When Ca$_3$MgSn$_3$ (C2/m, #12) is calculated with r2SCAN+rVV10, the bulk elastic modulus is 43 GPa.
We ran r²SCAN on Ca$_{26}$MnF$_{54}$ (Fm$\bar{3}$m, #225) (remark: the magnetic order is undecided) and found that its magnetic moment per atom is 0.06 Bohr magnetons per atom.
We ran r²SCAN on Al at infinite dilution in Co$_2$Ir (Cm, #8) and found that its aluminum heat of solution is -1.21 eV, its ΔH$_{sol}$(Al) at saturation is 0.86 eV and its ΔV per Al atom is 2.0 Å^3.
When the MnP-type iridium monosilicide(011) surface (Pnma, #62) is calculated with RPBE (remark: on (011), O next to Si, H to Ir), the RPBE activation energy for H$_2$O* dissociation is 0.24 eV, the transition-state energy E$_{TS}$ for dissociative adsorption of H$_2$O with the RPBE functional is -0.10 eV and the E$_{ads}$(dissociated H$_2$O, adjacent fragments, RPBE) is -1.35 eV.
We ran r²SCAN on Ta$_4$C$_3$ (R3m, #160) and found that its ρ is 14.67 g cm⁻³, its formation energy with respect to competing phases is 59 meV atom⁻¹, its cohesive energy is 8.42 eV atom⁻¹ and its density of states at the Fermi energy is 0.19 per eV per atom.
We ran derived from HSE06, and from the study of a defect (r2SCAN, against HSE06's band edges) on B on Si's site in 10H-SiC (P3m1) and found that its ΔE between dopant acceptor level E$_A$ and nearest band edge is 0.67 eV.
When YRuB$_2$ (Pnma, #62) is calculated with r²SCAN, the heat of formation is -0.65 eV atom⁻¹.
When Ti$_4$C$_3$N (R$\bar{3}$m, #166) is calculated with r²SCAN, the shear modulus of elasticity is 211 GPa and the Young's modulus is 502 GPa.
We ran r²SCAN on PbBi$_3$O$_7$ (C222$_1$, #20) and found that its mean atomic volume is 15.3 Å^3/atom.
When Zn$_7$Ni$_8$VO$_{16}$ (R$\bar{3}$m, #166) is calculated with r2SCAN+U, the mean atomic volume is 9.5 Å^3/atom.
We ran r2SCANh on a neutral O vacancy in CaAgAsO4 (Cmcm) and found that its net magnetic moment of the vacancy supercell relative to the pristine supercell is 0.00 μB.
We ran r²SCAN on the ordered Hg$_{0.25}$Cd$_{0.75}$O(120) surface (Pmn2$_1$, #31) and found that its surface energy per unit area is 0.79 J m⁻².